{"compound": "SbSeS5", "space_group": "No. 1", "method": "r²SCAN and r²SCAN+rVV10", "n for E ∥ (θ = 80° from z, φ = −129° from x)": 2.250, "n for E ∥ (θ = 17° from z, φ = 105° from x)": 2.432, "n for E ∥ (θ = 76° from z, φ = −37° from x)": 2.516}